We ran r2SCAN+SOC on Co2GaGe (P4/mmm) and found that its orbital moment of Co for c-axis magnetisation is 0.026 μB.

We ran r²SCAN on TiFePtZn intermetallic (F-43m, No. 216) and found that its ħω_p is 3.27 eV, its r.m.s. Fermi speed is 4.27 ×10⁵ m/s and its product of resistivity and mean free path is 21.1 ×10⁻¹⁶ Ω m².

We ran HSE06 on the nickel interstitial in amorphous In2O3 (mean over sites) (remark: this method missed its lab check; a learned potential made the glass; only 2 of 6 sites gave a value) and found that its E_t − E_V, vertical transition +4 → +3 is 1.28 eV and its E_CBM − ε_vert(+4→+3) is 0.88 eV.

When AgRhAsO6 (P-31c, No. 163) is calculated with HSE06, the computed E_gap is 0.1 eV.

When Rb4HgBi2 (R-3m) is calculated with r2SCAN+rVV10, the electric field gradient V_zz at Hg is -58.9 ×10²¹ V/m², the electric field gradient asymmetry η at the mercury nucleus is 0.00, the modulus of the mercury nuclear quadrupole coupling e²Qq/h is 551 MHz and the max. NQR freq. (Hg) is 275 MHz.

We ran r2SCAN with HSE06 band edges on chlorine at the oxygen position in silver cadmium oxide Ag2CdO4 (I4_1/a, No. 88) (in equilibrium with the phases into which the crystal would decompose) (remark: further charges may be stable) and found that its defect formation energy at the valence band maximum (q = +1) is 0.37 eV.

We ran r2SCAN with HSE06 band edges on Si on V's site in BiMgVO5 (P21/c) (in the growth that favours it most) (remark: further charges may be stable) and found that its defect formation energy at the valence band maximum (q = 0) is 1.51 eV and its defect formation energy at the valence band maximum (q = -1) is 2.69 eV.

We ran r²SCAN on Ba12MgAu5 intermetallic (Immm, No. 71) and found that its electric field gradient V_zz at Mg is -0.25 ×10²¹ V/m², its electric field gradient asymmetry η at the magnesium nucleus is 0.76, its modulus of the magnesium nuclear quadrupole coupling e²Qq/h is 1.21 MHz and its max. NQR freq. (Mg) is 0.333 MHz.

We ran DD-RSH-CAM on a missing sulfur atom in silver scandium hafnium sulfide Ag2Sc2HfS6 (P-31m, No. 162) (remark: further charges may be stable; The perfect crystal gains by a distortion that a defect or a carrier set off in another calculation, so it is probably unstable at 0 K, and these numbers are for the undistorted form) and found that its transition level (2+/0) above E_v is 1.14 eV and its transition level (2+/0) below E_c is 0.99 eV.

We ran r2SCAN+SOC on the manganese chromium oxide Mn3CrO8 (R-3m, No. 166) and found that its orbital moment of Mn for c-axis magnetisation is -0.014 μB, its orbital moment of Cr for c-axis magnetisation is -0.018 μB and its orbital moment μ_L of Mn for spins parallel to the a axis is -0.012 μB.

We ran r²SCAN on Hf2Fe3Pt intermetallic (P6_3/mmc, No. 194) and found that its electric field gradient V_zz at Hf is 3.54 ×10²¹ V/m², its modulus of the hafnium nuclear quadrupole coupling e²Qq/h is 288 MHz and its max. NQR freq. (Hf) is 61.8 MHz.

We ran r²SCAN on Ti3VFe2 (P4/mmm) and found that its DOS(E_F) is 0.44 per eV per atom.

We ran r2SCAN+rVV10 on BaAuCrTe3 (P21/m) and found that its modulus of the gold nuclear quadrupole coupling e²Qq/h is 80.3 MHz and its max. NQR freq. (Au) is 40.5 MHz.

When MnAu2Zn (P4/mmm) is calculated with r2SCAN+SOC, the orbital moment of Mn for c-axis magnetisation is -0.016 μB and the orbital moment μ_L of Mn for spins parallel to the a axis is 0.004 μB.

We ran HSE06 on Ce(OH)2Cl (P2_1/m, No. 11) and found that its computed smallest direct band-gap energy E_g,dir is 4.33 eV.

We ran HSE06+SOC on p-type transport in C3H11AlOSi (C2/c, No. 15) and found that its thermopower S with 1e+21 carriers/cm³ at 300 K is 131 μV K⁻¹.

We ran r²SCAN on RhPt2Cu (R-3m) and found that its electric field gradient V_zz at Pt is -1.44 ×10²¹ V/m² and its electric field gradient asymmetry η at the platinum nucleus is 0.00.

We ran r2SCAN+rVV10 on the tetragonal NbP(001)/tetragonal TiAlN2(001) [rock salt (100)] interface (remark: the work of separation and contact potential missed their lab checks) and found that its interfacial work of separation is 2.04 J m-2.

When the iron scandium indium oxide FeScIn2O6 (R3, No. 146) is calculated with r2SCAN+SOC, the Fe orbital moment for magnetization along [0.01 1 0.01] is 0.015 μB and the Fe orbital moment for magnetization along [1 0.51 −0.24] is 0.015 μB.

When the lanthanum cobalt rhodium phosphide La2CoRh4P3 (P-4m2, No. 115) is calculated with r2SCAN+SOC, the magnetic anisotropy constant K is -0.24 MJ/m³ and the E_MAE is -0.25 meV per magnetic atom.

We ran r2SCAN+rVV10 on the 193Ir Mössbauer spectrum of nickel iridium telluride Ni3IrTe8 (C2/m, No. 12) and found that its quadrupolar splitting for Ir is 1.45 mm/s, its electric field gradient V_zz at Ir is 9.36 ×10²¹ V/m² and its electric field gradient asymmetry η at the iridium nucleus is 0.19.

We ran HSE06+SOC on the InxAl1−xN (x = 0.375)–GaN heterointerface, coherently strained to (0001)-oriented ZnO (remark: the electron barrier from the first layer into the second missed its lab check) and found that its band offset CBM(GaN) − CBM(In0.375Al0.625N) is 0.343 eV.

When Ca6Co(CN2)2N3 (P21212) (at 300 K) is calculated with r²SCAN, the 50% quantile of the κ_L-weighted phonon frequency distribution is 80 cm⁻¹ and the 90% quantile of the κ_L-weighted phonon frequency distribution is 197 cm⁻¹.

We ran DD-RSH-CAM on a native germanium interstitial in TiGeO4 (Cmmm, No. 65) and found that its transition level (4+/3+) below E_c is 0.58 eV.